Simulation summary

* ThGeO4 (I41/amd): HSE calculated energy gap 5.77 eV
* TlRhTe2 (P-3m1): r2SCAN+rVV10 heat of formation -0.40 eV/atom